DFT results

1. GaAl$_4$P$_5$ (No. 44), valence-band holes: HSE06+SOC (PF/τ)_max (300 K) 19 ×10¹⁰ W/(m K² s), (PF/τ)_max (600 K) 49 ×10¹⁰ W/(m K² s), (PF/τ)_max (900 K) 83 ×10¹⁰ W/(m K² s)
2. Sn$_2$Sb$_2$Te$_5$ (No. 164): r²SCAN+SOC (remark: The undoped crystal's own electrons and holes change the coefficient by 10 μV/K or more up to 10¹⁹ per cm³ at 300 K, up to 10²⁰ at 600 K and up to 10²⁰ at 900 K, and the second set's often at heavier doping and lower temperature too. Those values hang on the overlap, and on giving electrons and holes the same relaxation time. r2SCAN can close a real gap. HSE06 gives these bands no gap) intrinsic σ/τ along the a axis at 300 K 9.2 ×10¹⁸ per Ω m s, intrinsic σ/τ along the a axis at 600 K 18 ×10¹⁸ per Ω m s, intrinsic σ/τ along the a axis at 900 K 27 ×10¹⁸ per Ω m s